DFT results

Task: estimate the r2SCAN with HSE06 band edges result for Na on Hf's site in HfO2 (P42/nmc) (remark: a further charge may be stable).
Answer: most positive stable charge -1 e and minimum stable charge state -3 e

Q: What does r2SCAN + T-matrix and Boltzmann transport give for Mo_Si in Si (charge state 0, 2 unpaired spins) (remark: this method missed its lab check; leaves out scattering by the defect's spin or reorientation)?
A: The lattice thermal conductivity at room temperature for a defect concentration of 1 × 10¹⁷ cm⁻³ is 164 W/(m K), the lattice component of the thermal conductivity at room temperature with 1 × 10¹⁸ defects per cm³ is 158 W/(m K), the κ_ph (T = 300 K, n_def = 1 × 10¹⁹ cm⁻³) is 131 W/(m K) and the lattice thermal conductivity (LTC) with 1 × 10^20 defects/cm^3 at room temperature is 72.2 W/(m K).

Task: estimate the r2SCAN ΔSCF result for an O atom (neighbours Ga at 1.87 Å (which has 4 O), Ga at 1.88 Å (4 O), In at 2.20 Å (5 O)) in amorphous InGaZnO4 of low density (5.24 g/cm³) (defect-free, quenched sample 8) (remark: not checked against measurements; a learned potential made the glass).
Answer: O 1s core-level shift (CLS) from the mean O binding energy in the pristine film 0.62 eV

Task: estimate the DD-PBE0 on HSE06 geometries result for the v_O-Si_Al associate in sapphire (Al₂O₃) (charge -2, spin 1/2, about C1 symmetry, nucleus: O with 4 Al at 1.87 to 1.94 Å, 3.36 Å from the atom with the most spin).
Answer: ¹⁷O isotropic hyperfine coupling constant -16.8 MHz, axial component of the ¹⁷O hyperfine tensor, (A∥ − A_iso)/2 -2.10 MHz and atomic spin population (Voronoi partitioning) 0.019 electrons

Q: What does r2SCAN-D4//ωB97X-D3(BJ) give for the gas-phase dissociative ionization e⁻ + Nb(NtBu)Br2 → NbBr2 + NtBu⁺ (rearranged) + 2 e⁻ (remark: not checked against measurements)?
A: The thermodynamic threshold energy at 0 K is 11.22 eV.

Q: What does DFT (r2SCAN) give for a vacancy of Si next to interstitial H in α-quartz SiO2 (P3221) (charge -1, C1 symmetry, atom: the defect's O, with 1 O and 1 Si as neighbours) (remark: may depend on the cell's size and k-points)?
A: The Einstein frequency along the stiffest axis (all other atoms fixed) is 746 cm-1, the single-atom vibrational frequency along the axis of intermediate stiffness with all other atoms frozen is 477 cm-1 and the lowest vibrational wavenumber from the single-atom partial Hessian (all other atoms frozen) is 206 cm-1.

Q: What does DFT (r2SCAN) give for an In atom (bonded to 6 O; 3.91 Å from the defect) (the higher in shift of 2 such) at an O vacancy holding two H (charge 0; as two H on metals; the missing O was bonded to 4 In and 1 Zn; nearest metals Zn at 1.7 Å, In at 2.4 Å, In at 2.6 Å, In at 2.7 Å and In at 2.7 Å) in non-crystalline In-Zn oxide of metal composition In:Zn = 5:1 (remark: not checked against measurements; a learned potential made the glass; with the core hole its sign may differ)?
A: The initial-state contribution to the In 1s binding energy shift from the average over In atoms in the defect-free film is -0.17 eV and the initial-state In 1s core-level shift (CLS) from the same atom's binding energy in the pristine structure is -0.04 eV.

Task: estimate the scalar-relativistic r2SCAN result for the V + Hf system (two neutral atoms in free space) (lowest-energy state found, with respect to the isolated atoms) (remark: not checked against measurements; r2SCAN's free V atom has a configuration that isn't the lowest in CCSD(T); lacks spin-orbit coupling, which matters here).
Answer: pair interaction energy at an interatomic distance of 1 Å 122.9 eV, pair interaction energy at an interatomic distance of 1.1 Å 74.14 eV, pair interaction energy at an interatomic distance of 1.2 Å 44.26 eV, pair interaction energy at an interatomic distance of 1.3 Å 25.70 eV, pair interaction energy at an interatomic distance of 1.4 Å 14.29 eV and pair interaction energy at an interatomic distance of 1.5 Å 7.286 eV

Task: estimate the HSE06 ΔSCF on r2SCAN+rVV10 geometries result for an N atom (bonded to 2 H and N, and to Si of the surface; donating an H bond to N) of intact adsorbed N2H4 on amorphous Si₃N₄ with areal densities of 4.3 × 10¹⁴ NH₂/cm² and 4.3 × 10¹⁴ NH/cm² (surface coverage 0.86 nm⁻²) (remark: not checked against measurements; one small patch, and a learned potential made the glass; the surface is metastable, as it has a lower form).
Answer: N 1s CLS vs. the N site with 2 H and one N as bonded neighbors in gas-phase N₂H₄ -1.00 eV

Q: What does transition-state theory on optB88-vdW//r2SCAN+rVV10 give for the reaction [Cl]* + Ru(EtCp)2 → EtCp* + [Cl]Ru(EtCp) (Ru(EtCp)2 = bis(ethylcyclopentadienyl)ruthenium) at a full inhibitor layer of dichlorodimethylsilane (bound by SiMe2Cl2 → SiC2H6Cl* + Cl*; 1.7 per nm²), less one molecule per cell, on TiN(100) (clean surface) (1.78 nm² supercell, gas pressure 10 Pa) (remark: not checked against measurements; with estimated vibrations)?
A: The log10[k(250 °C)/s⁻¹] for the adsorbed precursor state reacting is -6.4.

Task: estimate the RPBE on r2SCAN geometries result for Ag diffusion via vacancies in TiAl₃ (#139) (substitutional on the Al site, paired with V_Al) (remark: not checked against measurements; the host rearranges differently round the pair and the lone vacancy).
Answer: binding energy of the solute–vacancy pair (positive values mean binding) 0.26 eV

Q: What does ωB97M-V without VV10//ωB97X-D3(BJ) give for gaseous InH2Cl (name: chlorodihydridoindium) (remark: not checked against measurements)?
A: The electronic contribution to the mean static polarizability is 7.69 Å³.